Computed values

Compound; Space group; Case; Method; Remark; Highest-frequency Γ mode without LO–TO splitting [1/cm]; expt.
TiSi (titanium monosilicide); Cmmm, #65; +2% biaxial strain parallel to (001); PBE; without LO-TO splitting; 347; -
BiSb (bismuth antimonide); R3m, #160; +4.5% biaxial strain parallel to (11-20); PET-OMat-S (machine-learned potential); without LO-TO splitting; 107; -
BaSnO₃ (barium stannate); Pm-3m, #221; pressure: 8 GPa; PBEsol; without LO-TO splitting; 676; BaSnO3 (cubic perovskite, Pm-3m): highest zone-centre phonon 723 cm⁻¹ (single crystal, LO3 mode, flux-grown, far-IR spectroscopy)
rock-salt yttrium bismuthide; -; -; PET-OMat-S (machine-learned potential); without LO-TO splitting; 132; -